Compound  Space group  Theory  Result  experiment
hexagonal MgS  P6_3mc  r²SCAN  maximum polar-mode LO frequency ωLO 434 cm-1  MgS (NaCl type, Fm-3m): zone-centre LO phonon 430 cm⁻¹
monoclinic GaAgOS  P2_1/c  r²SCAN  mean atomic volume 18.3 Å³/atom  -